DFT results

crystal, space group, case, theory, result
PdAuAgIn, "I4̄m2, #119", -2.4% biaxial strain in the (100) plane, HISS, cell volume per atom 17 Å³ per atom
MoNiAl₂, "Fm3̄m, #225", -, EAM (force field), lowest optical phonon frequency at Γ (imaginary shown as negative) 163.2 cm-1